compound	space group	case	theory	net moment [μB per atom]
cubic Fe₁₃Ge₃	Pm-3m, #221	+3% uniaxial strain along [111]	HSE06	2.36
cubic Cu₅O₈	F-43m, #216	-	PBEsol	0.36